FeBiO4 (I41/a); DFT (LDA); magnetization M: 0.50 μ_B/atom
orthorhombic FeZn5Cd (Ama2, no. 40); DFT-PBEsol; magnetization M: 0.15 μ_B/atom